First-principles data

We ran r2SCAN+rVV10 on rescaled r2SCAN geometries on the bound F–vacancy pair, with the vacancy on the C site, in WC (P-6m2) (remark: not checked against measurements) and found that its base-10 logarithm of the number of vacancies per host atom needed to bind half of the fluorine atoms at 100 °C is -62.6, its base-10 logarithm of the number of vacancies per host atom needed to bind half of the fluorine atoms at 400 °C is -35.1 and its base-10 logarithm of the number of vacancies per host atom needed to bind half of the fluorine atoms at 800 °C is -22.4.